Task: estimate the rev-vdW-DF2 result for W2Mo2SeTe7 [P3m1, No. 156] (biaxially strained by +2% in the (0001) plane).
Answer: unit-cell edge length a 3.587 Å, lattice constant c 27.70 Å, volumetric mass density 8.240 g cm⁻³, average nearest-neighbour interatomic distance 2.723 Å, minimum distance from W to its nearest neighbors 2.600 Å and maximum first-shell bond length around tungsten 2.758 Å

As measured, unstrained ZrTiO4 (orthorhombic, Pbcn) has a density of 5.15 g/cm³ (theoretical density from unit cell).
Task: estimate the DFT-PBE result for ZrTiO4 (zirconium titanate) [Pmn21, No. 31] (uniaxially strained by +1% along [100]).
Answer: unit-cell edge length a 3.969 Å, length of lattice vector b 6.294 Å, lattice constant c 9.281 Å, volumetric mass density 2.909 g cm⁻³, average nearest-neighbour interatomic distance 1.899 Å and minimum distance from Zr to its nearest neighbors 1.978 Å

Task: estimate the DFT-PBE result for W2IrAg [Pmm2, No. 25] (at p = 3 GPa).
Answer: unit-cell edge length a 2.774 Å, length of lattice vector b 4.519 Å, lattice constant c 4.947 Å, volumetric mass density 17.88 g cm⁻³, average nearest-neighbour interatomic distance 2.771 Å and minimum distance from Ir to its nearest neighbors 2.774 Å

Q: What does DFT-PBE give for GaAl4As4Sb [R3m] (-2.4% biaxial strain in the (0001) plane)?
A: The unit-cell edge length a is 4.030 Å, the lattice constant c is 51.20 Å, the volumetric mass density is 4.148 g cm⁻³, the average nearest-neighbour interatomic distance is 2.483 Å, the minimum distance from Sb to its nearest neighbors is 2.578 Å and the maximum first-shell bond length around antimony is 2.674 Å.

Q: What does PBE+D3(BJ) give for InGaSSe [P-6m2, No. 187]?
A: The unit-cell edge length a is 3.808 Å, the lattice constant c is 16.11 Å, the volumetric mass density is 4.852 g cm⁻³, the average nearest-neighbour interatomic distance is 2.509 Å, the minimum distance from In to its nearest neighbors is 2.611 Å and the maximum first-shell bond length around indium is 2.779 Å.

Task: estimate the DFT-PBE result for TaNb5N6 [Cm, No. 8] (biaxially strained by +1.5% in the (001) plane).
Answer: unit-cell edge length a 12.47 Å, length of lattice vector b 3.026 Å, lattice constant c 7.550 Å, volumetric mass density 9.230 g cm⁻³, average nearest-neighbour interatomic distance 2.203 Å and minimum distance from Ta to its nearest neighbors 2.186 Å

In the lab, unstrained CdSnO3 (perovskite type, Pnma) shows a density of 7.615 g/cm³ (X-ray cell volume).
Task: estimate the DFT-PBEsol result for CdSnO3 (cadmium metastannate) [C2/m, No. 12] (biaxially strained by -3.6% in the (001) plane).
Answer: unit-cell edge length a 13.44 Å, length of lattice vector b 3.171 Å, lattice constant c 6.587 Å, volumetric mass density 6.792 g cm⁻³, average nearest-neighbour interatomic distance 2.053 Å and minimum distance from O to its nearest neighbors 1.956 Å

As measured, GaP (cubic -43m, F-43m) has a density of 4130 kg/m³.
Task: estimate the DFT-PBEsol result for GaP [R-3m].
Answer: unit-cell edge length a 3.829 Å, lattice constant c 19.07 Å, volumetric mass density 4.143 g cm⁻³ and average nearest-neighbour interatomic distance 2.287 Å